LAK on r2SCAN geometries predicts that an O atom (bonded to 3 In and 1 Zn at 2.02 to 2.37 Å) in indium zinc oxide (amorphous, 1 In per 1 Zn) (pristine, quenched model 6) (remark: such values missed their lab check; a learned potential made the glass) has a C_Q (e²qQ/h) of ¹⁷O of 3.03 MHz.

HSE06 on r2SCAN geometries predicts that an O atom (bonded to 2 In and 2 Ga; 3.10 Å from the defect) at an O vacancy holding one H (charge +1; as H on metal; the missing O was bonded to 2 In and 1 Ga; nearest metals Ga at 1.9 Å, In at 2.7 Å, Ga at 3.0 Å, Ga at 3.2 Å and In at 3.2 Å) in indium gallium oxide (amorphous, 1 In per 2 Ga) (remark: such values missed their lab check; a learned potential made the glass) has a C_Q (e²qQ/h) of ¹⁷O of 3.15 MHz.

r2SCAN with semicore states predicts that an O atom (bonded to 3 In and 1 Zn at 1.99 to 2.23 Å) in amorphous In-Zn oxide (In:Zn = 5:1) (defect-free, quenched sample 3) (remark: such values missed their lab check; a learned potential made the glass) has a C_Q (e²qQ/h) of ¹⁷O of 1.85 MHz.

HSE06 on r2SCAN geometries gives an O atom (bonded to 4 In; 2.41 Å from the defect) at interstitial H (charge +1; as a hydroxyl; nearest metals In at 2.4 Å, In at 2.4 Å, In at 2.7 Å, Ga at 2.7 Å and Ga at 2.9 Å) in amorphous In-Ga oxide (In:Ga = 2:1) (remark: such values missed their lab check; a learned potential made the glass) a C_Q (e²qQ/h) of ¹⁷O of 2.19 MHz.

LAK on r2SCAN geometries gives an O atom (bonded to 2 In, 1 Ga and 1 Zn at 1.98 to 2.22 Å) in amorphous phase of In-Ga-Zn-O with 2:1:3 cation stoichiometry (pristine, quenched model 3) (remark: such values missed their lab check; a learned potential made the glass) a C_Q (e²qQ/h) of ¹⁷O of 3.77 MHz.

LAK on r2SCAN geometries gives an O atom (bonded to 2 Ga and 1 Zn; 3.18 Å from the defect) at interstitial H (charge -1; as H on metal; nearest metals Ga at 1.5 Å, Ga at 2.6 Å, Ga at 2.8 Å, Ga at 3.1 Å and Zn at 3.1 Å) in gallium zinc oxide (amorphous, 2 Ga per 1 Zn) (remark: such values missed their lab check; a learned potential made the glass; usually not the lowest form at this charge; includes a lasting rearrangement of the glass) a C_Q (e²qQ/h) of ¹⁷O of 4.17 MHz.

DFT-r2SCAN predicts that an O atom (bonded to 2 In and 1 Zn; to 3 In and 1 Zn without the defect; 3.00 Å from the defect) at an O vacancy holding one H (charge +1; as H on metal; the missing O was bonded to 1 In and 3 Zn; nearest metals Zn at 1.9 Å, Zn at 1.9 Å, In at 2.4 Å, Zn at 2.8 Å and In at 3.0 Å) in indium zinc oxide (amorphous, 1 In per 2 Zn) (remark: such values missed their lab check; a learned potential made the glass; includes a lasting rearrangement of the glass) has a C_Q (e²qQ/h) of ¹⁷O of -3.56 MHz and a ηQ of 0.51.

DFT-r2SCAN predicts that an O atom (bonded to 1 In, 1 Ga and 1 Zn; to 2 In, 1 Ga and 1 Zn without the defect; 3.69 Å from the defect) at an O vacancy holding two H (charge 0; as two H on metals; the missing O was bonded to 2 In and 2 Zn; nearest metals Zn at 1.8 Å, In at 2.2 Å, In at 2.4 Å, Zn at 2.6 Å and Ga at 3.3 Å) in amorphous phase of In-Ga-Zn-O with 1:1:2 cation stoichiometry (remark: such values missed their lab check; a learned potential made the glass) has a C_Q (e²qQ/h) of ¹⁷O of 3.63 MHz and a ηQ of 0.17.

LAK on r2SCAN geometries predicts that an O atom (bonded to 2 Ga and 1 Zn; 3.08 Å from the defect) at an O vacancy holding one H (charge -1; as H on metal; the missing O was bonded to 1 In, 2 Ga and 1 Zn; nearest metals Ga at 1.6 Å, Ga at 1.8 Å, Zn at 2.5 Å, In at 2.8 Å and Ga at 3.3 Å) in amorphous In-Ga-Zn oxide (In:Ga:Zn = 2:3:1) (remark: such values missed their lab check; a learned potential made the glass; metals trap two of the electrons, and in HSE06 such forms are almost never as stable as charge +1) has a C_Q (e²qQ/h) of ¹⁷O of 4.72 MHz.

r2SCAN with semicore states predicts that an O atom (bonded to 3 Ga at 1.86 to 1.88 Å) in gallium zinc oxide (amorphous, 5 Ga per 1 Zn) (pristine, quenched model 3) (remark: such values missed their lab check; a learned potential made the glass) has a C_Q (e²qQ/h) of ¹⁷O of 5.16 MHz.

HSE06 on r2SCAN geometries gives an O atom (bonded to 1 In and 3 Zn; 3.70 Å from the defect) at interstitial H (charge +1; as a hydroxyl; nearest metals Zn at 2.4 Å, Zn at 2.4 Å, In at 2.7 Å, In at 2.9 Å and Ga at 3.0 Å) in amorphous In-Ga-Zn oxide (In:Ga:Zn = 3:1:1) (remark: such values missed their lab check; a learned potential made the glass) a C_Q (e²qQ/h) of ¹⁷O of -1.51 MHz.

LAK on r2SCAN geometries gives an O atom (bonded to 2 In and 2 Ga; to 1 In and 2 Ga without the defect; 3.25 Å from the defect) at an O vacancy with one H 6.8 Å away (charge +1; as H on metal; the missing O was bonded to 2 In, 1 Ga and 1 Zn; the metals nearest to the vacant site are Zn at 1.9 Å, In at 1.9 Å, Ga at 2.3 Å, In at 2.5 Å and In at 3.4 Å) in amorphous In-Ga-Zn oxide (In:Ga:Zn = 3:2:1) (remark: such values missed their lab check; a learned potential made the glass; includes a lasting rearrangement of the glass; the sign means little, as η is near 1) a C_Q (e²qQ/h) of ¹⁷O of 2.82 MHz.

HSE06 on r2SCAN geometries predicts that an O atom (bonded to 1 In and 2 Ga; 3.40 Å from the defect) at an O vacancy (charge +2; the missing O was bonded to 2 Ga and 1 Zn; nearest metals Ga at 1.6 Å, Ga at 2.4 Å, Zn at 2.7 Å, Ga at 3.0 Å and Ga at 3.5 Å) in amorphous phase of In-Ga-Zn-O with 1:4:1 cation stoichiometry (remark: such values missed their lab check; a learned potential made the glass; includes a lasting rearrangement of the glass) has a C_Q (e²qQ/h) of ¹⁷O of 3.20 MHz.

r2SCAN with semicore states predicts that an O atom (bonded to 3 In and 1 Zn at 2.06 to 2.18 Å) in indium zinc oxide (amorphous, 2 In per 1 Zn) (pristine, quenched model 5) (remark: such values missed their lab check; a learned potential made the glass) has a C_Q (e²qQ/h) of ¹⁷O of -2.81 MHz.

LAK on r2SCAN geometries predicts that an O atom (bonded to 1 Ga and 3 Zn at 1.88 to 2.10 Å) (the higher in coupling of 2 such) in amorphous In-Ga-Zn oxide (In:Ga:Zn = 1:3:6) (defect-free, quenched sample 8) (remark: such values missed their lab check; a learned potential made the glass) has a C_Q (e²qQ/h) of ¹⁷O of 2.28 MHz.

r2SCAN with semicore states predicts that an O atom (bonded to 3 Ga at 1.90 to 1.95 Å) in amorphous Ga₂O₃ (pristine, quenched model 8) (remark: such values missed their lab check; a learned potential made the glass) has a C_Q (e²qQ/h) of ¹⁷O of 6.15 MHz.